Calculated properties

We ran ωB97X-D3(BJ) on the product complex of the gas-phase ligand exchange Cu(iPr-amd) + Al(C2H5)3 → Cu(C2H5) + Al(iPr-amd)(C2H5)2 (singlet; iPr-amd: N,N'-diisopropylacetamidinate) and found that its r_Cu–N (bond cleaved in the reaction) is 3.39 Å, its Mayer bond index of the Cu-N bond that the reaction cleaves is 0.00, its r_Al–C (bond cleaved in the reaction) is 3.93 Å, its Mayer bond index of the Al-C bond that the reaction cleaves is 0.00, its Cu–C distance (bond formed in the reaction) is 1.93 Å and its MBO of the Cu–C bond that forms in the reaction is 1.01.